PBE gives the (100) surface plane of tetragonal Pd2YSb2 (P4/nmm, tetragonal) (4.5 Å thick layer) a near-Fermi-level density of states (DOS, window half-width ≈ 0.2 eV) of 0.369 states/eV per atom. rev-vdW-DF2 gives the (100) surface plane of tetragonal CoMnCaP2 (I-4m2, tetragonal) (5.7 Å thick layer) (remark: doubtful) a near-Fermi-level density of states (DOS, window half-width ≈ 0.2 eV) of 0.863 states/eV per atom. LDA predicts that an ultrathin sheet of trigonal ZrTe2 (P-3m1, trigonal) (1-layer) has a near-Fermi-level density of states (DOS, window half-width ≈ 0.2 eV) of 0.344 states/eV per atom. LDA predicts that C11b WSi2 has a near-Fermi-level density of states (DOS, window half-width ≈ 0.2 eV) of 0.087 states/eV per atom.